{"formula": "Ca2Ir4NiP3", "sg": "P-4m2", "case": "neutral interstitial oxygen atom (O(i)), 30-site supercell", "xc": "r2SCAN+rVV10", "density of electronic states g(E) within roughly 0.4 eV on either side of the Fermi level [states/eV per atom]": 0.515}
{"formula": "C54 titanium disilicide", "sg": "Fddd", "case": "silicon-site palladium (Pd(Si)), substituted fraction x = 1/24", "xc": "WC", "density of electronic states g(E) within roughly 0.4 eV on either side of the Fermi level [states/eV per atom]": 0.464}
{"formula": "Co9B2Si4", "sg": "I-42m", "case": "neutral vacancy on the cobalt sublattice (V(Co)) (4-fold site), 30-atom supercell, elemental reference states", "xc": "DFT-r2SCAN", "ΔEf [eV]": 1.43}
{"formula": "In7GaSe7S", "sg": "Pm", "case": "neutral interstitial oxygen atom (O(i)), 32-atom supercell, elemental reference states", "xc": "r2SCAN+D3(BJ)", "ΔEf [eV]": -2.32}
{"formula": "TaNbMoP3", "sg": "Amm2", "case": "neutral tantalum on the molybdenum site (Ta(Mo)), 30-site supercell", "xc": "HSEsol", "density of electronic states g(E) within roughly 0.4 eV on either side of the Fermi level [states/eV per atom]": 0.243}
{"formula": "V3C (100) surface", "sg": "Pmmn", "case": "film thickness 4.1 Å", "xc": "DFT-r2SCAN", "density of electronic states g(E) within roughly 0.2 eV on either side of the Fermi level [states/eV per atom]": 1.140}
{"formula": "TiCo2Al2", "sg": "I4/mmm", "case": "neutral interstitial hydrogen atom (H(i)), 25-site supercell", "xc": "DFT-r2SCAN", "density of electronic states g(E) within roughly 0.4 eV on either side of the Fermi level [states/eV per atom]": 0.759, "near-EF spin polarization [%]": -40.42, "maximum site-projected spin moment [μ_B]": 1.726}
{"formula": "PtCu6", "sg": "I4/mmm", "xc": "PET-OMat-S (machine-learned potential)", "mean atomic volume [A^3/atom]": 12.4}